DFT results

wurtzite BeO with Mg on 50% of the cation sites, stress-free, one quasi-random Be24Mg24O48 cell, single domain | r2SCAN (remark: not checked against measurements) | elastic constant C11 239 GPa | elastic constant C12 113 GPa | elastic constant C13 115 GPa | elastic constant C33 187 GPa | elastic constant C44 92 GPa
copper (space group Fm-3m), suspended (111)-oriented film, 1.86 nm in thickness,, 9 atomic layers, with 9 H atoms/nm² adsorbed in an ordered layer on the top face | PBEsol on rescaled r2SCAN geometries | density of states at the Fermi energy per conductor atom 0.302 states/(eV atom)
Br2 on clean Ru(0001), coverage 0.99 per nm², reacted: split into 2 × Br (on Ru), 1 Br-Br bond opened | r2SCAN+rVV10 | shortest Br(adsorbate)-Ru(surface) bond length 2.59 angstrom
superlattice of alternating (001) layers of anatase TiO2 and SnO2, 1 and 1 cation planes in turn, stress-free, space group I-4m2 | r2SCAN+rVV10 (remark: not checked against measurements) | O character of the VBM 0.98 | proportion of the conduction band edge derived from titanium states 0.98